Q: What does r2SCAN+rVV10 give for polar orthorhombic (Pca21) ZrO2 with Al on 6.25% of the cation sites and compensating vacancies on 1.56% of the O sites ((001) film at -1% biaxial strain, one quasi-random Zr30Al2O63 cell)?
A: The volume per cation site is 33.13 Å³, the mean polar displacement of the anions from their fluorite sites is 0.236 Å and the mean in-plane stress (positive if tensile) is -4.2 GPa.

Q: What does r2SCAN+rVV10 give for antipolar o-Hf₀.₅Zr₀.₅O₂ (Pbca) with Si substituted at 3.12% of the cation sites (fully relaxed Zr₁₆Hf₁₅SiO₆₄ supercell, one special quasi-random structure)?
A: The volume per cation site is 33.08 Å³.

Task: estimate the r2SCAN+rVV10 result for polar orthorhombic Hf₀.₅Zr₀.₅O₂ (space group 29) with cation-site La at 6.25% and compensating O vacancies on 1.56% of the O sublattice (film orientation (001), biaxial strain -2%, one Hf₁₅Zr₁₅La₂O₆₃ SQS, switching path: uniform, via tetragonal) (remark: the tetragonal structure is distorted).
Answer: volume per cation site (at the transition state) 33.36 Å³ and calculated band gap (at the transition state) 4.36 eV

Q: What does r2SCAN+rVV10 give for zb-GaN:Zn,Si with Zn on 16.7% and Si on 16.7% of cation sites (fully relaxed Ga₃₂Zn₈Si₈N₄₈ supercell, one special quasi-random structure)?
A: The volume per cation site is 21.96 Å³.

Task: estimate the r2SCAN+rVV10 result for B-doped wurtzite AlN with B on 4.17% of cation sites ((0001) film, equibiaxial strain 0%, one SQS realization, cell contents Al₄₆B₂N₄₈).
Answer: volume per cation site 20.32 Å³, c/a ratio 1.603, mean internal parameter u 0.3814 and mean in-plane stress (positive if tensile) -0.1 GPa

Task: estimate the r2SCAN+rVV10 result for the polar Pca2₁ phase of HfO₂ doped with N on 6.25% of anion sites and compensated by vacancies on 3.12% of O sites (uniform P → −P switching, O through the cation planes via Pbcm, unstressed Hf₃₂O₅₈N₄ cell).
Answer: volume per cation site (at the transition state) 32.83 Å³ and calculated band gap (at the transition state) 3.44 eV

Task: estimate the r2SCAN+rVV10 result for Lu-doped wurtzite AlN with Lu on 8.33% of cation sites ((0001) film, -1% biaxial strain, Al₄₄Lu₄N₄₈ SQS cell, homogeneous polarization switching via the h-BN-like structure).
Answer: volume per cation site (at the transition state) 19.18 Å³, c/a ratio (at the transition state) 1.452 and calculated band gap (at the transition state) 3.31 eV

Q: What does r2SCAN+rVV10 give for HfO₂ in the tetragonal P42/nmc phase with 18.8% germanium substitution on the cation sublattice (fully relaxed Hf₂₆Ge₆O₆₄ supercell, one special quasi-random structure) (remark: the tetragonal cell is distorted, and is tetragonal only on average)?
A: The volume per cation site is 32.75 Å³.

Task: estimate the r2SCAN+rVV10 result for Ti-alloyed polar Pca2₁ HfO₂ with Ti on 9.38% of cation sites (σ = 0, Hf₂₉Ti₃O₆₄ SQS (one configuration), homogeneous P reversal through P4_2/nmc) (remark: the tetragonal structure is distorted).
Answer: volume per cation site (at the transition state) 33.07 Å³ and calculated band gap (at the transition state) 3.61 eV

Task: estimate the r2SCAN+rVV10 result for zinc blende GaN doped with 16.7% Nd on the cation sites (fully relaxed Ga₄₀Nd₈N₄₈ supercell, one special quasi-random structure).
Answer: volume per cation site 25.03 Å³

Q: What does r2SCAN+rVV10 give for polar o-HfO₂ co-doped on the cation sublattice with La (6.25%) and Ta (6.25%) (fully relaxed Hf₂₈La₂Ta₂O₆₄ supercell, one special quasi-random structure)?
A: The volume per cation site is 33.75 Å³ and the mean polar displacement of the anions from their fluorite sites is 0.282 Å.

Task: estimate the r2SCAN+rVV10 result for h-BN-like GaN with 33.3% In substitution on the cation sublattice, layers constrained to be planar (epitaxial constraint: wurtzite-phase (0001), biaxial strain +2%, single quasirandom configuration, Ga₃₂In₁₆N₄₈).
Answer: volume per cation site 24.62 Å³, c/a ratio 1.497 and mean in-plane stress (positive if tensile) -8.0 GPa

Q: What does r2SCAN+rVV10 give for polar orthorhombic ZrO₂ (space group 29) with cation-site Y at 6.25% and compensating O vacancies on 1.56% of the O sublattice ((111) film with ε_xx = ε_yy = +1% in the film plane, one Zr₃₀Y₂O₆₃ SQS supercell, homogeneous reversal, former spacer layers carrying the polarization afterwards and former polar layers acting as spacers)?
A: The volume per cation site (at the transition state) is 34.49 Å³ and the calculated band gap (at the transition state) is 4.01 eV.

Task: estimate the r2SCAN+rVV10 result for polar orthorhombic (Pca21) ZrO2 with Si on 6.25% of the cation sites (clamped to the polar phase's (111) plane at 0% biaxial strain, in its own lowest orientation, one quasi-random Zr30Si2O64 cell).
Answer: volume per cation site 33.78 Å³ and mean in-plane stress (positive if tensile) -0.9 GPa

Task: estimate the r2SCAN+rVV10 result for wurtzite-structure AlN containing 12.5 at.% magnesium and 12.5 at.% titanium relative to total cations (fully relaxed Al₃₆Mg₆Ti₆N₄₈ supercell, one special quasi-random structure).
Answer: volume per cation site 21.68 Å³, c/a ratio 1.572 and mean internal parameter u 0.3865

Q: What does r2SCAN+rVV10 give for polar orthorhombic Hf₀.₅Zr₀.₅O₂ (space group 29) with cation-site Gd at 6.25% and compensating O vacancies on 1.56% of the O sublattice ((001) film with ε_xx = ε_yy = 0% in the film plane, one Hf₁₅Zr₁₅Gd₂O₆₃ SQS supercell, homogeneous reversal, former spacer layers carrying the polarization afterwards and former polar layers acting as spacers) (remark: 4f levels left out)?
A: The volume per cation site (at the transition state) is 33.99 Å³ and the calculated band gap (at the transition state) is 4.08 eV.